{"compound": "the reaction Ru(C6H6)(chd)* → Ru(cyclo[CH2CHCHCHCHCH])(C6H6)* + H* on Ru(10-11)", "system": "chd: 1,3-cyclohexadiene", "method": "r2SCAN+rVV10//rev-vdW-DF2", "remark": "the same calculation in rev-vdW-DF2 missed its lab check", "activation barrier from the adsorbed reactant [eV]": 0.80, "energy of the transition state relative to the gas-phase reactant [eV]": -1.55}
{"compound": "the reaction chd* → cyclo[CH2CHCHCHCHCH]* + H* on Rh(111) precovered with 1.9 (Cp) per nm²", "system": "1.57 nm² cell, chd: 1,3-cyclohexadiene", "method": "r2SCAN+rVV10//rev-vdW-DF2", "remark": "the same calculation in rev-vdW-DF2 missed its lab check on clean surfaces' barriers; the slab's lower magnetic state isn't used", "activation barrier from the adsorbed reactant [eV]": 0.32}
{"compound": "dissociation of adsorbed HCl into Cl* and H* on Ir(111) at a Cl precoverage of 7.8 nm⁻²", "system": "surface cell area 1.03 nm²", "method": "rev-vdW-DF2", "remark": "this method missed its lab check on clean surfaces' barriers; the search may have missed a lower arrangement of the layer", "activation barrier from the adsorbed reactant [eV]": 0.64, "reverse activation barrier from the separately adsorbed products [eV]": 0.64, "energy of the transition state relative to the gas-phase reactant [eV]": 0.42}